First-principles data

[HSE03] NaLiBeGeSe4 (I-4): computed electronic band gap = 2.87 eV
[HSEsol] Ca4MgTe5 (R-3m), (11-20) surface, 4.4 Å film: computed electronic band gap = 2.85 eV
[B1WC] ordered Mg₀.₇₅Zn₀.₂₅Se₀.₁₂₅S₀.₆₂₅Te₀.₂₅ (Fmm2): computed electronic band gap = 2.23 eV
[GGA-PBEsol] Sr₃PbCu₂O₄F₄ (Amm2): computed electronic band gap = 0.00 eV
[HSE] Pb₃SnSe₃Te (110) (P4mm), 9.4 Å film: computed electronic band gap = 0.59 eV
[rSCAN] Mg₂SbPO₆ (Cmcm): computed electronic band gap = 3.80 eV
[HSE] alpha-iron disilicide (101), 9.5 Å film: computed electronic band gap = 0.00 eV; vs experiment: bulk FeSi2 (β, Cmce): band gap 0.85 eV (direct, approximate)
[HISS] K₂TlPO₄ (100) (Imm2), 14.2 Å film: computed electronic band gap = 4.24 eV
[r²SCAN] BaRh2In5, (010) film, about 8 Å thick (on the ordered crystal's own axes), with Ga for the outermost In: computed electronic band gap = 0.00 eV
[r²SCAN+rVV10] In₂SiS₂Se (P-1), ultrathin sheet, 1 layer: computed electronic band gap = 2.36 eV
[GGA-PBEsol] cerium gallate (Pnma): computed electronic band gap = 0.00 eV
[optB86b-vdW] AuSn4, (001) film, about 10 Å thick, with Ag for the outermost Sn: computed electronic band gap = 0.00 eV
[HSE] PtPdIn (C2/m), (010) surface, 4.1 Å film: computed electronic band gap = 0.00 eV
[HSE] barium cobaltate (100) (Cmcm), 8.5 Å film (remark: doubtful): computed electronic band gap = 1.56 eV
[HSE] ZnInAsTe (11-20) (R3m), 4.3 Å film: computed electronic band gap = 2.42 eV
[GGA-PBEsol] ScCuSSe (C2/m): computed electronic band gap = 0.59 eV
[GGA-PBEsol] Ga8N2AsP3Sb2 (C2): computed electronic band gap = 0.71 eV
[HSE] SrMg₅In₂ (Immm): computed electronic band gap = 0.00 eV
[GGA-PBEsol] Cd2HgZn2S5 (Cm), (010) surface, 7.9 Å film: computed electronic band gap = 1.61 eV
[HSE] LaPdSb₂ (100) (P4/nmm), 9.0 Å film: computed electronic band gap = 0.00 eV
[HSE] YLu₂AlN (P4/mmm): computed electronic band gap = 0.00 eV
[HSE] Ba₂TiS₃Se (010) (Immm), 4.9 Å film: computed electronic band gap = 2.10 eV
[PBE0-1/3+SOC] Ba5SrS4O2 (C2/m): computed electronic band gap = 4.34 eV
[HSE] V₅InBC (Imm2): computed electronic band gap = 0.00 eV